First-principles data

tetragonal Cs<sub>2</sub>PbI<sub>2</sub>At<sub>2</sub> (I4/mmm), under 1.5 GPa pressure; r2SCAN meta-GGA; frequency of the lowest Γ-point optical mode (negative values denote imaginary frequencies) 13.51 cm⁻¹; average high-frequency dielectric constant 4.553; n<sub>∞</sub> (orientational average) 2.134
MgZn2In2Se6 (P1), +2% biaxial strain in the (100) plane; r2SCAN meta-GGA; frequency of the lowest Γ-point optical mode (negative values denote imaginary frequencies) 47.20 cm⁻¹